First-principles data

Task: estimate the ωB97M-V without VV10//ωB97X-D3(BJ) result for gaseous AgBr (name: silver monobromide).
Answer: total dipole moment 5.88 D

Task: estimate the ωB97M-V without VV10//ωB97X-D3(BJ) result for gaseous BMe2(OCH2CF3) (name: dimethyl(2,2,2-trifluoroethoxy)borane).
Answer: total dipole moment 2.22 D

Task: estimate the ωB97M-V without VV10//ωB97X-D3(BJ) result for gaseous AlH2(OMe) (name: dihydrido(methoxo)aluminium).
Answer: total dipole moment 0.93 D

Task: estimate the ωB97M-V without VV10//ωB97X-D3(BJ) result for gaseous ZnMe(SH) (name: methyl(sulfanyl)zinc).
Answer: total dipole moment 1.77 D

Q: What does ωB97M-V without VV10//ωB97X-D3(BJ) give for gaseous Ir(chd) (name: (1,3-cyclohexadiene)iridium)?
A: The total dipole moment is 1.90 D.

Task: estimate the PBE0-D3(BJ) result for gaseous Te(nPr)2.
Answer: permanent dipole moment 1.69 D, HOMO level -5.61 eV, calculated ε_LUMO − ε_HOMO 5.17 eV, ZPE 493.4 kJ/mol, standard entropy S° at 298 K 426 J/(mol K) and harmonic wavenumber of the most intense infrared absorption 3118 cm⁻¹

Task: estimate the ωB97M-V without VV10//ωB97X-D3(BJ) result for gaseous CCl3I (name: trichloroiodomethane).
Answer: total dipole moment 0.47 D

Q: What does ωB97M-V without VV10//ωB97X-D3(BJ) give for gaseous SiF2ClI (name: chlorodifluoroiodosilane)?
A: The total dipole moment is 1.06 D.

Q: What does scalar-relativistic r2SCAN give for an isolated pair of neutral Li and Se atoms (lowest electronic state found, positive if the Se end is positive)?
A: The dipole moment μ at an interatomic distance of 0.8 Å is 1.13 D, the dipole moment μ at an interatomic distance of 0.9 Å is 0.30 D, the dipole moment μ at an interatomic distance of 1 Å is -1.19 D, the dipole moment μ at an interatomic distance of 1.1 Å is -2.57 D, the dipole moment μ at an interatomic distance of 1.2 Å is -3.06 D and the dipole moment μ at an interatomic distance of 1.3 Å is -3.29 D.

Task: estimate the ωB97X-D3(BJ) result for gaseous BBr2SiH2Br.
Answer: permanent dipole moment 1.06 D

Task: estimate the ωB97X-D3(BJ) result for gaseous Mo(CH3N(CH3)NH)Cl4.
Answer: permanent dipole moment 8.40 D

Task: estimate the PBE0-D3(BJ) result for gaseous CH3C(CH2)OH.
Answer: permanent electric dipole moment 0.49 D, HOMO energy -6.62 eV, calculated HOMO–LUMO separation 6.40 eV, zero-point energy 223.0 kJ/mol and standard entropy S° at 298 K 287 J/(mol K)

Task: estimate the ωB97M-V without VV10//ωB97X-D3(BJ) result for gaseous GeH2(GeH3) (name: (germyl)dihydridogermanium).
Answer: total dipole moment 0.17 D

Task: estimate the PBE0-D3(BJ) result for gaseous BMe3(C2H4).
Answer: permanent dipole moment 0.12 D, HOMO level -7.98 eV, calculated ε_LUMO − ε_HOMO 7.76 eV, ZPE 432.6 kJ/mol, standard entropy S° at 298 K 438 J/(mol K) and harmonic wavenumber of the most intense infrared absorption 1326 cm⁻¹

Task: estimate the PBE0-D3(BJ) result for gaseous InMe2Cl.
Answer: permanent dipole moment 3.81 D, HOMO level -7.59 eV, calculated ε_LUMO − ε_HOMO 6.36 eV, ZPE 189.0 kJ/mol, standard entropy S° at 298 K 370 J/(mol K) and harmonic wavenumber of the most intense infrared absorption 755 cm⁻¹

Task: estimate the scalar-relativistic r2SCAN result for the titanium–tantalum neutral-atom pair in isolation (lowest electronic state found, positive when Ta carries the partial positive charge).
Answer: dipole moment μ at an interatomic distance of 1.3 Å -0.52 D, dipole moment μ at an interatomic distance of 1.4 Å -0.70 D, dipole moment μ at an interatomic distance of 1.5 Å -3.09 D, dipole moment μ at an interatomic distance of 1.6 Å -2.96 D, dipole moment μ at an interatomic distance of 1.8 Å -2.61 D and dipole moment μ at an interatomic distance of 2 Å -2.52 D

Task: estimate the scalar-relativistic r2SCAN result for an isolated pair of neutral Li and Ru atoms (lowest electronic state found, positive if the Ru end is positive).
Answer: dipole moment μ at an interatomic distance of 1.4 Å -0.01 D, dipole moment μ at an interatomic distance of 1.5 Å -2.48 D, dipole moment μ at an interatomic distance of 1.6 Å -2.41 D, dipole moment μ at an interatomic distance of 1.8 Å -2.98 D and dipole moment μ at an interatomic distance of 2 Å -3.25 D

Task: estimate the PBE0-D3(BJ) result for gaseous Al(CH2Ph)Cl2.
Answer: permanent dipole moment 2.04 D, HOMO level -6.90 eV, calculated ε_LUMO − ε_HOMO 5.72 eV, ZPE 319.6 kJ/mol, standard entropy S° at 298 K 429 J/(mol K) and harmonic wavenumber of the most intense infrared absorption 717 cm⁻¹

Q: What does ωB97M-V without VV10//ωB97X-D3(BJ) give for gaseous AlH3(CO) (name: carbonyltrihydridoaluminium)?
A: The total dipole moment is 2.13 D.

Q: What does ωB97M-V without VV10//ωB97X-D3(BJ) give for gaseous SnMe3(OH) (name: hydroxotrimethyltin)?
A: The total dipole moment is 2.13 D.

Q: What does ωB97M-V without VV10//ωB97X-D3(BJ) give for gaseous SiHMe3 (name: trimethylsilane)?
A: The total dipole moment is 0.57 D.

Q: What does ωB97X-D3(BJ) give for gaseous AlCpCl2?
A: The permanent dipole moment is 4.17 D.

Task: estimate the scalar-relativistic r2SCAN result for the rhenium–lead neutral-atom pair in isolation (lowest electronic state found, positive when Pb carries the partial positive charge).
Answer: dipole moment μ at an interatomic distance of 1 Å -1.84 D, dipole moment μ at an interatomic distance of 1.1 Å -2.38 D, dipole moment μ at an interatomic distance of 1.2 Å -2.36 D, dipole moment μ at an interatomic distance of 1.3 Å -1.89 D, dipole moment μ at an interatomic distance of 1.4 Å -0.29 D and dipole moment μ at an interatomic distance of 1.5 Å 0.23 D

Task: estimate the scalar-relativistic r2SCAN result for the antimony–lead neutral-atom pair in isolation (lowest electronic state found, positive when Pb carries the partial positive charge).
Answer: dipole moment μ at an interatomic distance of 0.4 Å -1.97 D, dipole moment μ at an interatomic distance of 0.45 Å 0.58 D, dipole moment μ at an interatomic distance of 0.5 Å 0.67 D, dipole moment μ at an interatomic distance of 0.6 Å 0.22 D, dipole moment μ at an interatomic distance of 0.7 Å -0.49 D and dipole moment μ at an interatomic distance of 0.8 Å 0.46 D

Q: What does ωB97M-V without VV10//ωB97X-D3(BJ) give for gaseous GeCl3(OH) (name: trichloro(hydroxy)germane)?
A: The total dipole moment is 1.35 D.

Task: estimate the scalar-relativistic r2SCAN result for the gallium–cadmium neutral-atom pair in isolation (lowest electronic state found, positive when Cd carries the partial positive charge).
Answer: dipole moment μ at an interatomic distance of 0.3 Å -1.46 D, dipole moment μ at an interatomic distance of 0.35 Å 0.06 D, dipole moment μ at an interatomic distance of 0.4 Å -0.84 D, dipole moment μ at an interatomic distance of 0.45 Å -0.15 D, dipole moment μ at an interatomic distance of 0.5 Å -1.36 D and dipole moment μ at an interatomic distance of 0.6 Å -1.84 D

Task: estimate the PBE0-D3(BJ) result for gaseous CH2I2.
Answer: permanent dipole moment 1.16 D, HOMO level -7.37 eV, calculated ε_LUMO − ε_HOMO 5.45 eV, ZPE 71.5 kJ/mol, standard entropy S° at 298 K 309 J/(mol K) and harmonic wavenumber of the most intense infrared absorption 1139 cm⁻¹

Q: What does scalar-relativistic r2SCAN give for the neon–rhenium neutral-atom pair in isolation (lowest electronic state found, positive when Re carries the partial positive charge)?
A: The dipole moment μ at an interatomic distance of 0.25 Å is 0.16 D, the dipole moment μ at an interatomic distance of 0.3 Å is 1.21 D, the dipole moment μ at an interatomic distance of 0.35 Å is 1.06 D, the dipole moment μ at an interatomic distance of 0.4 Å is 0.77 D, the dipole moment μ at an interatomic distance of 0.45 Å is 0.15 D and the dipole moment μ at an interatomic distance of 0.5 Å is -0.76 D.

Task: estimate the scalar-relativistic r2SCAN result for an isolated pair of neutral Mn and Y atoms (lowest electronic state found, positive if the Y end is positive).
Answer: dipole moment μ at an interatomic distance of 2 Å 1.51 D and dipole moment μ at an interatomic distance of 2.2 Å 2.30 D

Q: What does ωB97X-D3(BJ) give for gaseous Co(C2H5)CpI(CO)?
A: The permanent dipole moment is 5.07 D.

Q: What does ωB97M-V without VV10//ωB97X-D3(BJ) give for gaseous AsH2Et (name: ethylarsine)?
A: The total dipole moment is 0.99 D.

Q: What does scalar-relativistic r2SCAN give for an isolated pair of neutral Kr and Nb atoms (lowest electronic state found, positive if the Nb end is positive)?
A: The dipole moment μ at an interatomic distance of 0.7 Å is -1.48 D, the dipole moment μ at an interatomic distance of 0.8 Å is -1.40 D, the dipole moment μ at an interatomic distance of 0.9 Å is -0.98 D, the dipole moment μ at an interatomic distance of 1 Å is -0.36 D, the dipole moment μ at an interatomic distance of 1.1 Å is -1.53 D and the dipole moment μ at an interatomic distance of 1.2 Å is -0.98 D.